Simulation summary

MoC (P-6m2), dissolved Cd, rich limits set by the pure elements or spontaneous vacancies, ignoring other compounds; RPBE on r2SCAN geometries (remark: the same calculation in r2SCAN missed its lab check; this route is in doubt); equilibrium activation energy of diffusion by C vacancies, from its most stable site (Mo-rich): 7.05 eV; equilibrium activation energy of diffusion by C vacancies, from its most stable site (C-rich): 8.15 eV
WC (P-6m2), dissolved Ir, rich limits set by the pure elements or spontaneous vacancies, ignoring other compounds; PBEsol on r2SCAN geometries (remark: the same calculation in r2SCAN missed its lab check; this route is in doubt); equilibrium activation energy of diffusion by C vacancies, from its most stable site (W-rich): 10.44 eV; equilibrium activation energy of diffusion by C vacancies, from its most stable site (C-rich): 11.91 eV